{"compound": "ordered Mg0.75Zn0.25O", "space_group": "Cmmm", "method": "PBE", "remark": "doubtful: it includes the strain energy of another functional's geometry", "energy relative to the R-3m structure [meV/atom]": -0.70}
{"compound": "corundum V2O3", "space_group": "R-3c", "system": "+1.5% shear strain between [11-20] and [1-100]", "method": "PBEsol", "remark": "doubtful", "density of states within about 0.2 eV of the Fermi level [states/eV per atom]": 0.307, "spin polarisation near the Fermi level [%]": 19.77}
{"compound": "HfSnSe4", "space_group": "P-3m1", "system": "-0.8% (0001) biaxial strain", "method": "HSE06@PBE", "calculated smallest direct gap [eV]": 1.648}
{"compound": "CsLiMoO4", "space_group": "F-43m", "method": "AM05", "bulk modulus [GPa]": 36}
{"compound": "Mg2Cd4Se3Te3", "space_group": "P3m1", "system": "uniaxial strain ∥ [11-20]: -2.4%", "method": "r2SCAN", "remark": "doubtful: the differences between the cells may be largely numerical noise or rounding", "mean electron effective mass [electron masses]": 0.14}
{"compound": "Ag2MnSi", "space_group": "Fm-3m", "method": "revPBE", "formation energy [eV per atom]": 0.23}
{"compound": "ordered ScGa0.5Al0.5O3", "space_group": "P-6m2", "system": "uniaxial strain ∥ [11-20]: +2.4%", "method": "PBEsol", "energy relative to the unstrained cell [meV/atom]": 3.794, "uniaxial stress, positive in tension [GPa]": 4.878}
{"compound": "ordered Hf0.5Ti0.5WSi2", "space_group": "Pm", "system": "-0.5% (001) biaxial strain", "method": "SevenNet-0 (machine-learned potential)", "volume [Å³ per atom]": 15.0}
{"compound": "Zr2TiPdSi4", "space_group": "Pm", "method": "PBE", "shortest distance from Zr to its first shell of neighbours [Å]": 2.660, "longest distance from Zr to its first shell of neighbours [Å]": 3.352}
{"compound": "Ba3Ru2O7", "space_group": "I4/mmm", "method": "r2SCAN", "net magnetic moment [μB per atom]": 0.36}
{"compound": "PtAl", "space_group": "Pm-3m", "system": "on the lattice of CoAl", "method": "PBEsol", "remark": "without LO-TO splitting", "highest zone-center phonon frequency [cm⁻¹]": 394}
{"compound": "Fe6Co5Ni", "space_group": "Pmmm", "system": "uniaxial strain ∥ [010]: -0.8%", "method": "PBE", "longest distance from Co to its first shell of neighbours [Å]": 2.468, "mean transverse strain [%]": 0.309}